Computed values

Ni4BPb (space group P4/mmm, tetragonal); PBEsol; formation energy per atom -0.01 eV/atom